{"formula": "a-In-Ga-O (cation ratio In:Ga = 2:1)", "case": "O atom (bonded to 2 In and 1 Ga; 3.20 Å from the defect) at interstitial H (charge +1; as a hydroxyl; nearest metals In at 2.5 Å, In at 2.6 Å, In at 2.8 Å, Ga at 2.9 Å and In at 3.0 Å)", "xc": "LAK on r²SCAN geometries", "remark": "such values missed their lab check; a learned potential made the glass; includes a lasting rearrangement of the glass", "NQCC C_Q for ¹⁷O [MHz]": 3.21}
{"formula": "a-Ga-Zn-O (cation ratio Ga:Zn = 1:1)", "case": "O atom (bonded to 2 Ga and 2 Zn at 1.85 to 2.36 Å), pristine, quenched model 4", "xc": "r²SCAN with semicore states", "remark": "such values missed their lab check; a learned potential made the glass", "NQCC C_Q for ¹⁷O [MHz]": 3.65}
{"formula": "amorphous In-Ga oxide (In:Ga = 1:5)", "case": "O atom (bonded to 2 In and 2 Ga; 3.28 Å from the defect) at an O vacancy (charge 0; the missing O was bonded to 3 Ga; nearest metals Ga at 1.4 Å, Ga at 1.8 Å, Ga at 2.2 Å, Ga at 3.4 Å and Ga at 3.4 Å)", "xc": "r2SCAN", "remark": "such values missed their lab check; a learned potential made the glass", "NQCC C_Q for ¹⁷O [MHz]": -2.12, "η (EFG)": 0.67}
{"formula": "amorphous oxide with a metal composition of In:Ga:Zn = 2:3:1", "case": "O atom (bonded to 1 In and 2 Ga at 1.80 to 2.15 Å), pristine, quenched model 3", "xc": "LAK on r²SCAN geometries", "remark": "such values missed their lab check; a learned potential made the glass", "NQCC C_Q for ¹⁷O [MHz]": 3.86}
{"formula": "amorphous In-Ga oxide (In:Ga = 1:2)", "case": "O atom (bonded to 2 In and 2 Ga; 2.91 Å from the defect) at an O vacancy (charge +2; the missing O was bonded to 3 Ga; nearest metals Ga at 2.2 Å, Ga at 2.6 Å, Ga at 2.6 Å, Ga at 3.1 Å and Ga at 3.2 Å)", "xc": "HSE06 on r²SCAN geometries", "remark": "such values missed their lab check; a learned potential made the glass; includes a lasting rearrangement of the glass", "NQCC C_Q for ¹⁷O [MHz]": -1.66}
{"formula": "a-Ga-Zn-O (cation ratio Ga:Zn = 5:1)", "case": "O atom (bonded to 3 Ga; 2.40 Å from the defect) at an O vacancy holding one H (charge -1; as H on metal; the missing O was bonded to 3 Ga; nearest metals Ga at 1.6 Å, Ga at 1.7 Å, Ga at 2.1 Å, Ga at 3.2 Å and Ga at 3.6 Å)", "xc": "LAK on r²SCAN geometries", "remark": "such values missed their lab check; a learned potential made the glass; metals trap two of the electrons", "NQCC C_Q for ¹⁷O [MHz]": 5.66}
{"formula": "amorphous Ga-Zn oxide (Ga:Zn = 1:2)", "case": "O atom (bonded to 2 Ga and 1 Zn; to 2 Ga and 2 Zn without the defect; 2.97 Å from the defect) at interstitial H (charge -1; as a hydroxyl; nearest metals Zn at 2.5 Å, Zn at 2.6 Å, Ga at 2.7 Å, Zn at 2.7 Å and Ga at 2.7 Å)", "xc": "LAK on r²SCAN geometries", "remark": "such values missed their lab check; a learned potential made the glass; metals trap two of the electrons, and in HSE06 such forms are almost never as stable as charge +1; includes a lasting rearrangement of the glass", "NQCC C_Q for ¹⁷O [MHz]": 3.79}
{"formula": "a-InGaZnO4 cooled at a rate of 3 × 10¹² K/s", "case": "O atom (bonded to 2 In, 1 Ga and 1 Zn at 1.85 to 2.30 Å), pristine, quenched model 6", "xc": "LAK on r²SCAN geometries", "remark": "such values missed their lab check; a learned potential made the glass", "NQCC C_Q for ¹⁷O [MHz]": 1.76}